Task: estimate the transition-state theory with Eckart tunneling on PW6B95-D3(BJ)//ωB97X-D3(BJ) result for the gas-phase silylation GeH4 + SiH2Cl2 → GeH3SiHCl2 + H2 (remark: not checked against measurements).
Answer: log10 of the high-pressure-limit rate constant (cm³ molecule⁻¹ s⁻¹) at 100 °C -47.9, log10 of the high-pressure-limit rate constant (cm³ molecule⁻¹ s⁻¹) at 200 °C -40.6, log10 of the high-pressure-limit rate constant (cm³ molecule⁻¹ s⁻¹) at 300 °C -35.7 and log10 of the high-pressure-limit rate constant (cm³ molecule⁻¹ s⁻¹) at 400 °C -32.2